Computed values

Mo3CrN4 (P-3m1), neutral N interstitial, 32-atom cell; DFT-r2SCAN; density of states within about 0.4 eV of the Fermi level 0.391 states/eV per atom; spin polarisation near the Fermi level 4.52 %; net spin moment of the cell 6.13 μB; largest spin moment on one atom 2.272 μB
FeSe, substitutional As impurity at the Se site in a sheet, 25% As doping; DFT (LDA) (remark: doubtful); density of states within about 0.4 eV of the Fermi level 0.916 states/eV per atom; net spin moment of the cell 0.003 μB; largest spin moment on one atom 0.001 μB